Calculations on a Ga atom (neighbours O at 1.80, 1.81, 1.86 and 1.89 Å; nearest metal Ga at 2.96 Å) in amorphous Ga-Zn oxide (Ga:Zn = 2:1) (defect-free, quenched sample 4) with r2SCAN (remark: not checked against measurements; a learned potential made the glass) yield an initial-state gallium 1s core-electron binding energy minus its mean value in the film without defects of -0.06 eV.
Calculations on the reaction Sn* + 4 F* + NMe3(g) → Sn vacancy + SnF4(NMe3)(g) at a top Sn atom (originally bonded to 6 F) on SnF4(001) surface (periodic surface cell, 1.65 nm² in area) with HSE06-D3(BJ)//r2SCAN+rVV10 (remark: not checked against measurements) yield an overall reaction energy, normalized per atom removed of 2.59 eV.
Calculations on diamond (Fd-3m) with Te on 0.781% of the C sites (1.4×10²¹ cm⁻³) (periodic array of neutral dopants, at the undoped r2SCAN lattice, site symmetry 3m, no spin-orbit coupling) with r2SCAN (remark: not checked against measurements; another form is close in energy, and other methods may prefer it; one dopant per cell can't show mixed charge states) yield a host-band free-carrier count per dopant of 0.00.
With rev-vdW-DF2, we obtain for a 6-atom Bi cluster on a free monolayer of MoS2, with one top S in 16 missing (lowest form found, unreacted with the surface) (remark: the same calculation in r2SCAN+rVV10 missed its lab check; each separated part has a vacancy of its own) an Eb/n relative to isolated adatoms (positive = attractive) of -0.52 eV, an energy cost of splitting off one atom as an isolated adatom of -0.36 eV, a fragmentation energy into adsorbed clusters of 4 and 2 atoms of 1.07 eV and a fragmentation energy into adsorbed clusters of 3 and 3 atoms of 1.80 eV.
Calculations on the dissociation step *CH2C → *CH2 + *C on the (110) facet of CoSi2 terminated by both Co and Si with RPBE//rev-vdW-DF2 (remark: not checked against measurements) yield a ΔE_rxn (species adsorbed separately) of 0.16 eV.
With ωB97X-D3(BJ), we obtain for the gas-phase addition WOF4 + H2S → W(OH)(SH)F4 a d(H–S) of the broken bond in the product of 2.99 angstrom, a MBO(H···S) for the cleaved bond in the product of 0.00, a length of the newly formed W–S bond in the product of 2.36 angstrom, a product Mayer bond order for the newly created W–S bond of 1.23, a length of the newly formed H–O bond in the product of 0.96 angstrom and a product Mayer bond order for the newly created H–O bond of 0.92.
With optB86b-vdW, we obtain for a parallel bilayer of GaS in AbbA BccB stacking (under a vertical pressure of 4 GPa, sites lettered from the bottom, anions in capitals) (remark: not checked against measurements) a d_int (distance between the layers' facing atomic planes) of 2.700 angstrom, an electrostatic potential difference (vacuum above minus vacuum below) of -36.7 mV, an interlayer shear mode frequency in the rigid-layer approximation of 28.8 cm^-1, a layer-breathing mode (LBM) frequency for rigid layers of 53.0 cm^-1 and a change in average atomic-site electrostatic potential from the bottom layer to the top layer of -36.2 mV.
Calculations on a Be dopant on an Al site in ordered In0.5Al0.5P in P-4m2 with HSE06 (remark: may be too deep; not checked against measurements) yield a transition level ε(0/−) measured from the VBM of 0.20 eV and a transition level ε(0/−) measured down from the CBM of 2.07 eV.
With r2SCAN+rVV10, we obtain for non-polar orthorhombic (Pbcn) HfO2 with La on 6.25% of the cation sites and V on 6.25% of the cation sites (stress-free, one quasi-random Hf28La2V2O64 cell) an effective coordination number of La of 6.2, a mean interatomic distance from La to its bonded neighbors of 2.367 angstrom, an effective coordination number of Hf of 5.7, a mean interatomic distance from Hf to its bonded neighbors of 2.078 angstrom, an effective coordination number of V of 4.5 and a mean interatomic distance from V to its bonded neighbors of 1.821 angstrom.
Calculations on an ordered alloy formed by replacing 1 out of every 16 Mo atoms with Y in Mo in Im-3m (uncharged Mo15Y ordered cell, symmetry Pm-3m, pulled along [100] under uniaxial stress) with r2SCAN yield a volumetric strain at a tensile strain of 1% of 0.5 %, a volumetric strain at a tensile strain of 2.5% of 1.2 %, a volumetric strain at a tensile strain of 5% of 2.5 %, a volumetric strain at a tensile strain of 7.5% of 3.6 %, a volumetric strain at a tensile strain of 10% of 4.7 % and a volumetric strain at a tensile strain of 12.5% of 5.3 %.
With r2SCAN, we obtain for an O atom (bonded to 3 Ga; 3.00 Å from the defect) at an O vacancy (charge +2; the missing O was bonded to 3 In and 1 Ga; nearest metals Ga at 1.8 Å, In at 2.1 Å, In at 2.1 Å, In at 2.6 Å and Ga at 3.8 Å) in amorphous In-Ga oxide (In:Ga = 2:1) (remark: not checked against measurements; a learned potential made the glass; includes a lasting rearrangement of the glass; without the cell's charged background, about 0.2 eV higher per unit of positive charge; with the core hole its sign may differ) an initial-state oxygen 1s core-electron binding energy minus its mean value in the film without defects of 0.34 eV and a ΔEB(O 1s, initial state) with respect to the same site in the defect-free cell of -0.12 eV.
With r2SCAN+rVV10, we obtain for a surface O atom (bonded to Si, and to Hf of the adsorbate; 0.3 Å below the adsorbate-free surface's top heavy atom) beside the adsorbed product of the step O-Hf(NEt2)3* + H2S → O-Hf(NEt2)2(SH)* + HNEt2 (earlier: Hf(NEt2)4 binds at O-H and loses NEt2 as HNEt2) on α-cristobalite SiO2(101) with 4.9 single silanols per nm² (coverage 0.61 per nm²) (remark: the product may have lower forms) a length of the O–Si bond of 1.60 angstrom and a length of the O-Hf bond to the adsorbed species of 1.98 angstrom.
Calculations on the O-transfer step from adsorbed CH3NC(CH3)NCH2O to the Cu(111) surface, CH3NC(CH3)NCH2O* → CH3NC(CH3)NCH2* + O* with rev-vdW-DF2 yield a C-O bond length in the transition state (breaking bond) of 2.30 angstrom, an absolute value of the transition-state imaginary frequency, frozen slab of 92 cm^-1, a net adsorbate charge at the transition state from Bader analysis of -1.01 e and a zero-point energy correction to the forward activation energy of -0.06 eV.
Calculations on AlI3* on Al-terminated θ-CuAl2(001) with 2.2 dmap/nm² (1.83 nm² cell, dmap: 1-dimethylamino-2-propoxide) with rev-vdW-DF2 (remark: this method missed its lab check on clean surfaces; the surface itself rearranges; an adsorbed state may be short-lived; the clean surface's cell may differ in width) yield a change in adsorption energy relative to the clean surface (positive = weaker binding) of 0.12 eV.
With RPBE//r2SCAN+rVV10, we obtain for the reaction Ru(chd)(CO)3 → Ru(chd)(CO)2* + CO (neutral ligand's displacement; chd = 1,3-cyclohexadiene) on α-Al2O3(0001), hydroxylated, 15.3 bridging OH groups/nm² (slab model with a 1.37 nm² lateral cell) (remark: not checked against measurements; a higher saddle may lie on the way; a lower path may exist; the path ends above the lowest product, and the step's own rise may be far lower; the saddle may be that of another motion) an energetic span of the reaction path, desorption included (largest rise from any state to a later one) of 2.67 eV.
Calculations on the complex formed by a Ca dopant on a Ga site and a Cl dopant on an O site in monoclinic Ga2O3 (charge +2, spin 1, on the Ga site with 4 O at a mean 1.84 Å and the O site with 3 Ga at a mean 1.91 Å, about C1 symmetry, nucleus: O with 2 Ga at 1.89 to 2.00 Å and 1 Ca at 2.18 Å, with the most spin) with HSE06 yield a p-projected spin magnetization within the atom's PAW sphere of 0.669 electrons.
With r2SCAN+rVV10, we obtain for the etch step *GaCl + HCl(g) → *GaCl-Cl + H (on 1 N), where Cl is shared with Ga and Ga (HCl splitting its H-Cl bond) on GaN(0001) with 75 % Cl coverage relative to top-layer Ga (initial bond lengths at one Ga site: Ga–N 1.94, 1.95, 1.97 Å, Ga–Cl 2.17 Å, cell area 1.05 nm²) (remark: not checked against measurements; a higher saddle may lie on the way; a lower path may exist; the polar slab has an unscreened field; the saddle covers only a later part of the step; the saddle covers only part of the step) a reverse barrier of 1.05 eV.
Calculations on an In atom (bonded to 4 O; 3.09 Å from the defect) at interstitial H (charge -1; as a hydroxyl; nearest metals Ga at 2.5 Å, In at 2.7 Å, Ga at 2.7 Å, In at 2.9 Å and Ga at 3.1 Å) in amorphous In-Ga-Zn oxide (In:Ga:Zn = 3:1:1) with r2SCAN (remark: such values missed their lab check, which had only other elements; a learned potential made the glass; it may ionize in a larger cell; metals trap two of the electrons, and in HSE06 such forms are almost never as stable as charge +1; includes a lasting rearrangement of the glass) yield a ¹¹⁵In quadrupolar coupling constant C_Q of 204 MHz and a quadrupolar asymmetry parameter ηQ of 0.73.
Calculations on the reaction N2H4* → 2 NH2* on Ir(111) precovered with 7.8 F per nm² (1.03 nm² cell) with optB88-vdW//rev-vdW-DF2 (remark: the same calculation in rev-vdW-DF2 missed its lab check on clean surfaces' barriers) yield an intrinsic activation energy of the surface step, from the adsorbed reactant of 0.74 eV, an ETS − E(separately adsorbed products) of 0.83 eV and a change in apparent activation energy relative to the clean surface, both measured from the gas phase of -1.67 eV.
With HSE06 on r2SCAN+rVV10 geometries, we obtain for anion-doped polar o-Hf0.5Zr0.5O2 with 3.12% of the anion sites occupied by N and 1.56% of the O sites vacant as charge compensation (epitaxially strained to the (111) plane of the polar phase at 0% biaxial strain, in its own lowest-energy orientation, single Hf16Zr16O61N2 SQS) (remark: not checked against measurements) a shift of the highest occupied level from its position in the polar Pca2_1 film, using anion alignment of 0.00 eV and an E_CBM − E_CBM(polar Pca21 film), aligned at the anions of 0.00 eV.
Calculations on nickel interstitial in amorphous GeS2 (q = -1, EF = Eg/2 above the VBM, average of the lowest-energy sites of all cells) with DD-PBE0 on r2SCAN geometries (remark: not checked against measurements; a learned potential made the glass; the guest binds to a flaw of the glass in some cells; the glass settled further in some cells) yield an E_sol (ref. free Ni atom) of -3.70 eV.
With PBEsol, we obtain for the band of the O-H stretch of hydrogen-bonded OH bonded to two Hf (the highest in wavenumber of 3 such; one mode per cell) at the reacting site after the step O-H* + TaCl5 → O-TaCl4* + HCl on hydroxylated (-111)-oriented monoclinic HfO2 surface with 2.3 × 10¹⁴ terminal and 2.3 × 10¹⁴ bridging OH per cm² (computational cell 1.3 nm² in area) (remark: such values missed their lab check in r2SCAN+rVV10; the product may have lower forms) a harmonic frequency of 3175 cm^-1.
With r2SCAN ΔSCF on r2SCAN+rVV10 geometries, we obtain for a Cl atom (in Cl3Si; bonded to Si, and to Rh of the surface; one of 2 alike) of the adsorbed product of the step SiCl4 → SiCl3* + Cl* on clean Rh(111) (adsorbed at a surface density of 1.01 × 10¹⁴ per cm²) (remark: its lab check passed, but had no case like this; the product may have lower forms) a BE(Cl 2p3/2) relative to the Fermi edge with single-line experimental calibration of 199.07 eV.
With r2SCAN+rVV10, we obtain for a shorted capacitor of wurtzite Zn0.67Mg0.33O (0001) between Zr-ended ZrN(111) electrodes (8 cation planes thick, ordered alloy with zigzag chains of the rarer cation, rock-salt ZrN strained to fit the film, single domain, at the interface that the polarization points toward) (remark: not checked against measurements; an interface reacted) an area-normalised count of contacts from film magnesium to electrode zirconium of 11.0 per nm², a closest Mg(film)···Zr(electrode) contact of 3.70 angstrom and an interatomic distance averaged over Mg(film)···Zr(electrode) contacts of 3.72 angstrom.